First-principles data

We ran rev-vdW-DF2 on the surface reaction SiOC(CF$_{3}$)(CHC(CF$_{3}$)(O))(ads) → hfac(ads) + Si(ads) on Rh(100) (hfac: hexafluoroacetylacetonate) (remark: this method missed its lab check; the barrier may be too low, as DFT didn't follow the whole path) and found that its activation energy (E$_{a}$) relative to the adsorbed reactant state is 0.48 eV.
We ran r²SCAN+rVV10//rev-vdW-DF2 on CH$_{3}$CH$_{2}$I* → CH$_{2}$CH$_{2}$I* + H* on Ru(0001) already carrying 9.8 × 10¹⁴ CO/cm² (1.02 nm² cell) (remark: the same calculation in rev-vdW-DF2 missed its lab check on clean surfaces' barriers; only an estimate, as no saddle converged; further bonds break past the saddle) and found that its activation energy (E$_{a}$) relative to the adsorbed reactant state is 1.13 eV.